Calculated properties

formula & symmetry & case & theory & remark & result \\
\hline
amorphous SiO2 with 4.1 OH/nm² & - & band of the O-H stretch of hydrogen-bonded OH bonded to Si (the lower in wavenumber of 2 such; one mode per cell) at the reacting site after the step O-H* + O-Hf(OH)3* → (O)2Hf(OH)2* + H2O (earlier: HfCl4 binds at O-H and loses Cl as HCl, then H2O replaces the grafted group's Cl with OH, releasing HCl (three times)), cell area 1.5 nm² & r2SCAN+rVV10 & such values missed their lab check in r2SCAN+rVV10; one small patch, and a learned potential made the glass; the product may have lower forms & harmonic vibrational wavenumber ν̃ 3245 cm^-1; harmonic frequency of the deuterated isotopologue (D replacing H) 2370 cm^-1 \\
the intermediate in the aqueous cleavage of the Ge-O bond of Ge(GeH3)3-OGeH3 (a cluster model of germanium's native oxide) by F⁻ & - & 3 further explicit waters, etchant at 1 mol/L, associative path; at this point: adduct & B3LYP-D4/C-PCM & - & germanium–oxygen separation along the bond to the leaving group 1.951 Å; Ge-F bond length (entering group) 2.312 Å; angle subtended at the central atom by the added group and the leaving group 178 degrees \\
GaP (space group F-43m) doped with Si to 1.5×10²¹ cm⁻³ (6.25% substitution of P) & - & without spin-orbit coupling, periodic arrangement of neutral dopant atoms, undoped bulk r2SCAN cell dimensions & r²SCAN & the same calculation in HSE06 missed its lab check & calculated shift in bandgap energy from the undoped to the doped crystal (host-like band edges) -0.190 eV \\
rutile germanium oxide & - & S hopping between interstitial positions, path: the lowest for long-range travel along one line, charge +2 & PBEsol & not checked against measurements & E_mig 2.07 eV \\
Ni(CH2CHCH2)Cp adsorbed on Ni/Si-terminated NiSi(111) precovered with 5.2 Cl per nm² & - & surface cell area 1.16 nm² & RPBE//rev-vdW-DF2 & the same calculation in rev-vdW-DF2 missed its lab check on clean surfaces; the search may have missed a lower arrangement of the layer; it binds differently on the clean surface & change in adsorbate binding energy from the clean surface (positive = weakened, negative = strengthened) 0.85 eV \\
pristine (0001) face of beta-Si3N4 & - & band of the C-C stretch of CH3 bonded to C (mixed with the N-C stretch of CH2 bonded to C and N; the 3rd highest in wavenumber of 3 such; one mode per cell) at the reacting site after the step Hf(NEtMe)4 → Hf(NEtMe)3* + NEtMe*, cell area 1.5 nm² & PBEsol & the product may have lower forms & bond length averaged over the stretching bonds 1.523 Å \\
the aqueous oxidation of the Si-Ge bond of SiH(GeH3)(OH)-GeH3 (a cluster model of SiGe) by H2O2 with HF & - & 3 further explicit waters, etchant at 1 mol/L, its parts already together, multistep oxidation & ωB97M-V/C-PCM//B3LYP-D4 & this method missed its lab check & ΔGRC relative to isolated reactants (T = 25 °C) 33.8 kJ mol⁻¹; Gibbs free energy of the first transition state (Si-O bond formation and 5 H transfers) relative to the separated reactants at 25 °C 75.2 kJ mol⁻¹; free energy ΔG of the reaction intermediate referenced to infinitely separated reactants (adduct, 25 °C) 41.5 kJ mol⁻¹; relative Gibbs energy of transition state 2 (separated reactants = 0), Ge–O formation with Si–Ge and O–O cleavage and 3 H transfers, 25 °C 80.6 kJ mol⁻¹; ΔG(separated reactants → product complex) at 25 °C -439.3 kJ mol⁻¹ \\
In-Ga-Zn oxide (amorphous, 1:3:2 metal atomic ratio) & - & In atom (neighbours O at 2.10, 2.11, 2.11, 2.15 and 2.21 Å; nearest metal Ga at 3.04 Å; 4.73 Å from the defect) at an O vacancy holding one H (charge 0; as H on metal; the missing O was bonded to 1 In and 2 Ga; nearest metals Ga at 1.7 Å, In at 2.2 Å, Ga at 2.8 Å, Ga at 2.8 Å and Ga at 3.3 Å) & r²SCAN & not checked against measurements; a learned potential made the glass; this method's Ga and In couplings were 30 to 70% too small in two measured radicals; the isotropic part lacks core polarization; this form is never the stable one in HSE06 & a_iso(¹¹⁵In) 70.3 MHz; smallest-magnitude principal value of the ¹¹⁵In hyperfine tensor 68.9 MHz; principal value of A(¹¹⁵In) with the second-largest magnitude 69.4 MHz; principal ¹¹⁵In hyperfine coupling constant of greatest magnitude 72.7 MHz \\
GaN(10-10) slab with a single H adsorbed on every top-layer N and a single NH2 on every top-layer Ga & - & band of the antisymmetric Si-C stretch of CH3 bonded to Si (mixed with the rock of CH3 bonded to Si; 2 modes per cell) at the reacting site after the step N-H* + SiMe3(NMe2) → N-SiMe3* + HNMe2, cell area 1.0 nm² & r2SCAN+rVV10 & the product may have lower forms & intensity-weighted harmonic frequency ΣI_iω_i/ΣI_i 683 cm^-1; harmonic frequency of the deuterated isotopologue (D replacing H) 565 cm^-1 \\
zinc blende ZnSe & F-43m, No. 216 & Zn-site Ge, q = +2, defect density 1×10²⁰ cm⁻³, RTA at 300 K, without phonon-carrier scattering & HSE06 (partly with r2SCAN force constants) + T-matrix and Boltzmann transport & the same calculation in r2SCAN missed its lab check on dopants that give free carriers; the defect's scattering is probably a little low; the change in the bonds probably reaches beyond the atoms calculated & frequency up to which the spectral thermal conductivity integrates to 50% of κ_lat 1.2 THz; phonon mean free path Λ corresponding to a normalized cumulative thermal conductivity of 50% 150 nm \\
hydroxylated α-Al2O3(0001), with 15.3 bridging OH per nm² & - & gain peak (mostly the symmetric C-H stretch of CH2 bonded to C and Si) in the infrared difference spectrum (after less before, reacting groups only, field normal to the surface, 20 cm-1 line width) of the step O-H* + Si(nPr)Cl3 → O-Si(nPr)Cl2* + HCl, 1.4 nm² cell & r2SCAN+rVV10 & such values missed their lab check in r2SCAN+rVV10; the product may have lower forms & harmonic vibrational wavenumber ν̃ 3015 cm^-1 \\
gaseous SiEt(OMe)3 & - & name: ethyltrimethoxysilane & binary-encounter-Bethe (BEB) theory on G0W0 levels//ωB97X-D3(BJ) & this method missed its lab check & maximum total EI cross section 23.1 Å² \\
C(111):F diamond surface, one F per top C atom & - & etch step (*C)3CF + F(g) → (*C)2CF2 + *C• (F• breaking the C-C back bond), 0.88 nm² surface cell & HSE06-D3(BJ)//r2SCAN+rVV10 & this method missed its lab check on barriers; semilocal DFT tends to lower or remove radicals' barriers & intrinsic barrier from the adsorbed state 6.12 eV; transition-state energy relative to the separated reactants 6.09 eV \\
Ni(111) (clean surface) & - & ordered monolayer of the alcohol C4H10O (R-OH → RO* + ½ H2, R = butyl), molecules packed at 3.85 per nm², 1 to a cell & rev-vdW-DF2 & this kind of calculation missed its lab check; such changes were mostly too negative & work function change upon coating -1.73 eV \\
interstitial H in amorphous In-Ga-Mg oxide (In:Ga:Mg = 1:1:1) & - & - & DD-PBE0 & a learned potential made the glass; not checked against measurements; some of its traps are shallow in r2SCAN, and may ionise in a larger cell & std. dev. across sites of the relative energy of OH with two neighboring trapped electrons vs. the hydride (charge -1) 0.41 eV \\
protonolysis reaction Hf(OH)3Cl(g) + H2O(g) → Hf(OH)4(g) + HCl(g) & - & - & ωB97M-V//ωB97X-D3(BJ) & - & Eckart tunneling coefficient of the highest-lying transition state at 100 °C 1; Eckart tunneling coefficient of the highest-lying transition state at 200 °C 1; Eckart tunneling coefficient of the highest-lying transition state at 300 °C 1; Eckart tunneling coefficient of the highest-lying transition state at 400 °C 1 \\
non-crystalline Ga-Zn oxide of metal composition Ga:Zn = 1:1 & - & Ga atom (bonded to 4 O; 3.20 Å from the defect) at an O vacancy (charge +2; the missing O was bonded to 2 Ga and 1 Zn; nearest metals Zn at 1.8 Å, Ga at 2.0 Å, Ga at 2.4 Å, Ga at 3.0 Å and Zn at 3.2 Å) & r²SCAN & such values missed their lab check; a learned potential made the glass & C_Q (e²qQ/h) of ⁷¹Ga 22.4 MHz; asymmetry parameter η of the electric field gradient tensor 0.51 \\
adsorbed silver cluster of 2 atoms on single-layer MoSe2 & - & minimum-energy configuration found, non-reacted with the surface & PBEsol & the same calculation in r2SCAN+rVV10 missed its lab check & energy gain per atom on clustering of isolated adatoms (positive if clustering is favourable) 0.54 eV; detachment energy of one atom to an isolated adatom 1.09 eV; energy per atom above the bulk-metal reference 1.73 eV; mean adsorption energy per atom relative to free atoms (positive = exothermic) 1.36 eV \\
c-silicon & - & substitutional As dopant neighboring a substitutional Sb dopant, spin-polarized, total moment 1 μB at charge state +1 and 0 μB at charge state 0 & HISS + one-dimensional multiphonon theory with HSE06 coupling & it has rearranged away from the named sites; the pair isn't bound at some charges; one vibration describes it poorly; from an extrapolated curve; such values missed their lab check badly, and real capture can be far faster & direct nonradiative multiphonon hole capture cross section at T = 300 K, initial charge state 0 1.1e-15 cm² \\
monolayer of SnSe2 atop a polar In2Te3 monolayer isostructural with α-In2Se3 & - & 30°-twisted 2×2-on-√3×√3 heterostructure, misfit strain in the polar layer, its tetrahedral side in contact, its dipole directed toward SnSe2 & HSE06-D3(BJ) on r2SCAN+rVV10 geometries & not checked against measurements; rough, as the gap is nearly or fully closed & electrostatic potential offset of the upper vacuum from the lower vacuum 0.932 V \\
gaseous W(CO)4 & - & name: tetracarbonyltungsten & G0W0@ωB97X-D3(BJ)//ωB97X-D3(BJ) & not checked against measurements & binding energy of occupied level 13, counted from the highest, with levels of like energy grouped 34.6 eV \\
the aqueous cleavage of the Al-P bond of AlCl2(H2O)-PH2 (a cluster model of AlP) by HF & - & 3 further explicit waters, etchant at 1 mol/L, a path on which the metal first binds the new group & PBE0-D3(BJ)/SMD//B3LYP-D4 & this method missed its lab check; in ωB97M-V/SMD it lies below a neighboring minimum, so is no barrier from that side; includes the metal's uptake of water; the metal may hold too few waters & ΔG‡ for Al-P bond cleavage via TS3 measured from the separated reactants at 25 °C -84.2 kJ mol⁻¹ \\
the reaction HCOOH* → HCO* + OH* on Ru(0001) precovered with 2.9 CH2CHCH2 per nm² & - & 1.02 nm² cell & harmonic transition-state theory on rev-vdW-DF2 & this method missed its lab check on clean surfaces' barriers; an adsorbed state may be short-lived & log10 kb (s⁻¹ per site, unit coverages) at 300 °C 5.5 \\
TaN (tantalum mononitride) & P-62m, No. 189 & Y diffusing by the vacancy mechanism, substitutional on the Ta site, paired with V_Ta & r²SCAN & not checked against measurements; activation energies built on it missed their lab check & migration barrier within the (001) plane 3.58 eV; upper bound on the 3D migration barrier 4.08 eV; energy of the highest solute–vacancy exchange transition state above the lowest-energy solute–vacancy pair 1.82 eV \\
wurtzite aluminum nitride & P63mc, No. 186 & Al-site C, charge 0, Cs symmetry, local vibrational mode: the highest of 3 & r²SCAN & - & change in harmonic wavenumber when the defect's carbon-12 atom is replaced by carbon-13 -24.6 cm^-1 \\
In-Ga-Zn oxide (amorphous, 2:3:1 metal atomic ratio) & - & Zn atom (bonded to 3 O; to 4 O without the defect; 1.77 Å from the defect) at an O vacancy (charge 0; the missing O was bonded to 1 In, 1 Ga and 2 Zn; nearest metals Ga at 1.3 Å, Zn at 1.8 Å, Zn at 1.9 Å, In at 2.4 Å and In at 3.3 Å) & LAK on r2SCAN geometries & such values missed their lab check; a learned potential made the glass & nuclear quadrupole coupling constant C_Q of ⁶⁷Zn 12.4 MHz \\
adsorbed SiH4 reacting with adsorbed F to give adsorbed SiH3 plus adsorbed HF on the Si-terminated (10-12) surface of NbSi2 precovered with 16.3 F per nm² & - & surface cell area 1.53 nm² & RPBE//rev-vdW-DF2 & the surface itself rearranges; the layer rearranges into a higher form than its reference, and a lower one may exist; the layer has a lower arrangement that the search missed; may include a further rebuilding of the surface; only an estimate, as no saddle converged & reverse reaction barrier with respect to separately adsorbed products 1.15 eV \\
F at a subsurface interstitial site of Si-terminated tetragonal WSi2(112) & - & F coverage 9.7 atoms/nm² (8 per cell), most weakly bound atom at its most stable subsurface site within 2.15 Å of the surface, the rest staying adsorbed & r2SCAN+rVV10 on rescaled rev-vdW-DF2 geometries & the same calculation in rev-vdW-DF2 missed its lab check on pure metals; a host atom moved far off its site; metastable, as a structure with a displaced host atom lies lower; reference state: metastable, as a structure with another adatom moved lies lower & energy difference ΔE with respect to F at the surface adsorption site 2.94 eV \\
wurtzite AlN alloyed with Mg and V at 8.33% and 4.17% of the cation sites, respectively & - & stress-free, one Al42Mg4V2N48 SQS, most favourable unconstrained ferroelectric reversal path identified in a cell of 48 f.u. & r²SCAN & not checked against measurements & transition-state energy for polarization switching, relative to the initial polar state 80.9 meV per formula unit \\
reaction Ti(cyclo[CCHCHCHCH])(Cp)* → Ti(Cp)* + cyclo[CCHCHCHCH]* on Si/Ti-terminated C54-TiSi2(131) (axes a < b < c) & - & - & RPBE//rev-vdW-DF2 & this method puts whole depositions too far uphill; an adsorbate's ring lies on the surface, and has nearly left its metal & ΔE_rxn (species adsorbed separately) -0.14 eV \\
vacancy-compensated Ga-doped Pca2₁ ZrO2, Ga on 6.25% of cation sites and vacancies on 1.56% of O sites & - & epitaxially strained to the (001) plane of the polar phase at -1% biaxial strain, in its own lowest-energy orientation, single Zr30Ga2O63 SQS & HSE06 on r2SCAN+rVV10 geometries & not checked against measurements & ΔE vs. polar Pca21 film 0.0 meV per formula unit \\
non-crystalline In-Ga oxide of metal composition In:Ga = 1:5 & - & Ga atom (bonded to 4 O at 1.86 to 1.92 Å), pristine structure from quench run 8 & r2SCAN with semicore states & such values missed their lab check; a learned potential made the glass & C_Q (e²qQ/h) of ⁷¹Ga -12.2 MHz \\